DFT results

[PBEsol] fluorite CdF2 (Fm-3m), +2.4% biaxial strain parallel to (001): elastic strain energy = 8.173 meV/atom, half-trace of the in-plane stress tensor (compression negative) = 4.582 GPa
[PET-OMat-S (machine-learned potential)] titanium indium carbide Ti2InC (P63/mmc), +1% biaxial strain parallel to (0001): elastic strain energy = 2.884 meV/atom, half-trace of the in-plane stress tensor (compression negative) = 3.010 GPa
[PET-OMat-S (machine-learned potential)] InAl2NAs2 (I-4m2), +1% biaxial strain in the (001) plane: elastic strain energy = 1.251 meV/atom, half-trace of the in-plane stress tensor (compression negative) = 1.014 GPa
[LDA] zinc blende InP, -1% biaxial strain parallel to (001): elastic strain energy = 1.496 meV/atom, half-trace of the in-plane stress tensor (compression negative) = -0.973 GPa
[PET-OMAD-S+D3(BJ) (machine-learned potential)] beta-cristobalite SiO2 (I-42d), biaxially strained by +2% in the (001) plane, cell otherwise fixed: elastic strain energy = 1.495 meV/atom, half-trace of the in-plane stress tensor (compression negative) = 0.811 GPa
[PET-OMat-S+D3(BJ) (machine-learned potential)] beta-BaCu2S2, biaxially strained by +3% in the (001) plane, cell otherwise fixed: elastic strain energy = 16.99 meV/atom, half-trace of the in-plane stress tensor (compression negative) = 4.508 GPa
[GFN1-xTB (tight binding)] SiC (P-6m2), -1% biaxial strain parallel to (0001) (remark: doubtful: it relaxed to a cell whose proportions differ from the given one's by over 8%): elastic strain energy = 6.409 meV/atom, half-trace of the in-plane stress tensor (compression negative) = -6.579 GPa
[PET-MAD-S 1.6 (machine-learned potential)] Li2CN2 (I4/mmm), shear strain of +3.6% between the [100] and [001] directions: elastic strain energy = 0.452 meV/atom, shear stress σ_s = 0.341 GPa